orthorhombic NiGe [Pnma, #62], (001) slab, film 5.8 angstroms in thickness by DFT-PBEsol => WF 4.43 eV
tetragonal Cu2ThSi2 [P4/nmm, #129], (100) slab, film 4.1 angstroms in thickness by DFT-PBEsol => WF 4.15 eV
Ag, (0001)-cut slab, slab thickness of about 7 Å by PBEsol+D3(BJ) => WF 4.67 eV
cubic CuAu3 [Pm-3m, #221], (111) slab, film 9.2 angstroms in thickness by DFT-PBE (remark: doubtful: the k-mesh, or the interpolation on it, may be too coarse) => WF 5.13 eV
monoclinic PbSiGe2 [Cm, #8], (010) slab, film 6.3 angstroms in thickness by DFT (r2SCAN) => WF 4.29 eV
Al2CuIr, (110)-cut slab, slab thickness of about 8 Å by rSCAN => WF 4.93 eV
C54 TiSi2 [Fddd, #70], (001) slab, film 6.4 angstroms in thickness by DFT-PBE => WF 3.78 eV [expt.: TiSi2 (Fddd): work function = 3.95 eV]
hexagonal RuMoN2 [P63/mmc, #194], (11-20) slab, film 5.8 angstroms in thickness by PW91 => WF 4.28 eV